First-principles data

## Co3AgAl3 (I4mm, No. 107)
PET-OMat-S (machine-learned potential) results
remark: without LO-TO splitting
highest Γ-point phonon frequency: 294 cm-1

## CSe2 (carbon diselenide) (P4_2/mnm, No. 136), pressure: 2 GPa
vdW-DF3-opt1 results
remark: without LO-TO splitting
highest Γ-point phonon frequency: 1277 cm-1

## HgZn3S2Se2 (Pmm2, No. 25)
PET-MAD-S 1.6 (machine-learned potential) results
remark: without LO-TO splitting
highest Γ-point phonon frequency: 297 cm-1

## C6H8Ga2O4 (P-1)
r2SCAN+D3(BJ) results
remark: without LO-TO splitting
highest Γ-point phonon frequency: 3534 cm-1

## SrCaCu2As2 (P-3m1)
PET-OMAD-S (machine-learned potential) results
remark: without LO-TO splitting
highest Γ-point phonon frequency: 226 cm-1

## MgPb2SeTe2 (Immm, No. 71)
SevenNet-0 (machine-learned potential) results
remark: without LO-TO splitting
highest Γ-point phonon frequency: 217 cm-1

## Ba2OsN2 (I4/mmm, No. 139)
GGA-PBEsol results
remark: without LO-TO splitting
highest Γ-point phonon frequency: 907 cm-1

## Cu2BiInSe4 (I-42m, No. 121)
MACE-MPA-0 (machine-learned potential) results
remark: without LO-TO splitting
highest Γ-point phonon frequency: 178 cm-1

## NiAgAs (F-43m, No. 216)
r²SCAN results
remark: without LO-TO splitting
highest Γ-point phonon frequency: 224 cm-1

## V4WRu (P4/mmm, No. 123)
MACE-MPA-0 (machine-learned potential) results
remark: without LO-TO splitting
highest Γ-point phonon frequency: 331 cm-1

## MnRh2SO8 (P2/m, No. 10)
MACE-MPA-0 (machine-learned potential) results
remark: without LO-TO splitting
highest Γ-point phonon frequency: 673 cm-1

## AuCuZn2 (Pmmn, No. 59)
r²SCAN results
remark: without LO-TO splitting
highest Γ-point phonon frequency: 200 cm-1

## KBaHgBi (F-43m, No. 216)
PET-MAD-S 1.6 (machine-learned potential) results
remark: without LO-TO splitting
highest Γ-point phonon frequency: 115 cm-1

## gamma titanium aluminide, +2.25% uniaxial deformation along [110]
GGA-PBEsol results
remark: without LO-TO splitting
highest Γ-point phonon frequency: 312 cm-1

## Fe7Sn7F34 (C2/m, No. 12)
GGA-PBEsol results
remark: not the ground state; without LO-TO splitting
highest Γ-point phonon frequency: 513 cm-1

## Ca3AlN3 (Cmcm, No. 63)
SevenNet-l3i5 (machine-learned potential) results
remark: without LO-TO splitting
highest Γ-point phonon frequency: 731 cm-1